Computed values

We ran r²SCAN on τ-boride Co21Al2B6 and found that its largest atomic moment is 2.12 μB, its magnetisation is 1.08 T, its size of the spin polarisation at Fermi level is 56 % and its lead of parallel spins over the best other order is 26 meV per magnetic atom.

When Ti3Nb3Sn2 (R32, No. 155) is calculated with r²SCAN, the largest atomic moment is 0.34 μB, the magnetisation is 0.14 T, the size of the spin polarisation at Fermi level is 9 % and the lead of parallel spins over the best other order is 5 meV per magnetic atom.

When Sc2Mn3Al (C2, No. 5) is calculated with r²SCAN, the largest atomic moment is 3.63 μB, the magnetisation is 0.00 T, the size of the spin polarisation at Fermi level is 0.00 % and the lead of parallel spins over the best other order is -103 meV per magnetic atom.

We ran r²SCAN on Ta2NiRh5 (Pbam, No. 55) (remark: the magnetic order is undecided) and found that its largest atomic moment is 0.17 μB, its magnetisation is 0.03 T, its size of the spin polarisation at Fermi level is 11 % and its lead of parallel spins over the best other order is 0.0 meV per magnetic atom.

We ran r²SCAN on Sc2FeCo5B2 (P4/mbm, No. 127) and found that its largest atomic moment is 3.10 μB, its magnetisation is 0.52 T, its size of the spin polarisation at Fermi level is 28 % and its lead of parallel spins over the best other order is 14 meV per magnetic atom.

We ran r2SCAN+U on MgFeTi4O10 (Amm2, No. 38) and found that its largest atomic moment is 3.40 μB, its magnetisation is 0.00 T and its lead of parallel spins over the best other order is -12 meV per magnetic atom.

We ran r2SCAN+U on garnet-type Mn3Al2Ge3O12 (remark: the magnetic order is undecided) and found that its largest atomic moment is 4.38 μB, its magnetisation is 0.00 T and its lead of parallel spins over the best other order is -3 meV per magnetic atom.

We ran r²SCAN on TcNi7 (Fm-3m, No. 225) and found that its largest atomic moment is 1.37 μB, its magnetisation is 0.85 T, its size of the spin polarisation at Fermi level is 28 % and its lead of parallel spins over the best other order is 48 meV per magnetic atom.

We ran r²SCAN on Mn3NiP2 (P-62m) (remark: the magnetic order is undecided) and found that its largest atomic moment is 3.49 μB, its magnetisation is 0.72 T, its size of the spin polarisation at Fermi level is 21 % and its lead of parallel spins over the best other order is -35 meV per magnetic atom.

When Ba2FeO3Br (P4/nmm, No. 129) is calculated with r2SCAN+U+rVV10, the largest atomic moment is 3.75 μB, the magnetisation is 0.00 T and the lead of parallel spins over the best other order is -148 meV per magnetic atom.

When TaCrB4 (P6/mmm, No. 191) is calculated with r²SCAN, the largest atomic moment is 2.45 μB, the magnetisation is 0.00 T, the size of the spin polarisation at Fermi level is 0.00 % and the lead of parallel spins over the best other order is -34 meV per magnetic atom.

We ran r2SCAN+U on CaCu3Sn4O12 (Im-3) and found that its largest atomic moment is 0.70 μB, its magnetisation is 0.16 T and its lead of parallel spins over the best other order is 1 meV per magnetic atom.

When Ti2Co3Sn2 (R3m, No. 160) is calculated with r²SCAN (remark: the magnetic order is undecided), the largest atomic moment is 1.38 μB, the magnetisation is 0.00 T and the size of the spin polarisation at Fermi level is 0.00 %.

We ran r²SCAN on marcasite LiO2 and found that its largest atomic moment is 0.27 μB, its magnetisation is 0.00 T and its lead of parallel spins over the best other order is -19 meV per magnetic atom.

We ran r²SCAN on Sr2ZnAl (R3m, No. 160) (remark: the magnetic order is undecided) and found that its largest atomic moment is 0.02 μB, its magnetisation is 0.01 T and its size of the spin polarisation at Fermi level is 3 %.

We ran r2SCANh on m-Nb12O29 (remark: the magnetic order is undecided) and found that its largest atomic moment is 0.14 μB and its magnetisation is 0.03 T.

When Ho2Fe3Al (R-3m) is calculated with r²SCAN (remark: 4f moments left out), the largest atomic moment is 2.52 μB, the magnetisation is 0.00 T, the size of the spin polarisation at Fermi level is 0.00 % and the lead of parallel spins over the best other order is -91 meV per magnetic atom.

We ran r²SCAN on CuAl2S4 (Fd-3m, No. 227) (remark: the magnetic order is undecided) and found that its largest atomic moment is 0.15 μB, its magnetisation is 0.00 T, its size of the spin polarisation at Fermi level is 0.00 % and its lead of parallel spins over the best other order is -1 meV per magnetic atom.

We ran r²SCAN on Fe5Co4 (I4/mmm) and found that its largest atomic moment is 3.09 μB, its magnetisation is 2.48 T, its size of the spin polarisation at Fermi level is 20 % and its lead of parallel spins over the best other order is 101 meV per magnetic atom.

When Mn4FeGa5 (P4/mmm, No. 123) is calculated with r²SCAN, the largest atomic moment is 3.41 μB, the magnetisation is 0.00 T, the size of the spin polarisation at Fermi level is 0.00 % and the lead of parallel spins over the best other order is -68 meV per magnetic atom.

We ran r2SCAN+U on CaCoGeO4 (Pnma, No. 62) (remark: the magnetic order is undecided) and found that its largest atomic moment is 2.64 μB, its magnetisation is 0.39 T and its lead of parallel spins over the best other order is 0.0 meV per magnetic atom.

We ran r2SCAN+rVV10 on VTe2 (P-6m2, No. 187) (remark: the magnetic order is undecided) and found that its largest atomic moment is 1.26 μB, its magnetisation is 0.00 T, its size of the spin polarisation at Fermi level is 4 % and its lead of parallel spins over the best other order is -4 meV per magnetic atom.

We ran r²SCAN on cubic K2MnF6 and found that its largest atomic moment is 2.43 μB, its magnetisation is 0.00 T and its lead of parallel spins over the best other order is -1 meV per magnetic atom.

When Li3NiFe4O8 (P-4m2) is calculated with r2SCAN+U, the largest atomic moment is 3.95 μB, the magnetisation is 0.00 T and the lead of parallel spins over the best other order is -103 meV per magnetic atom.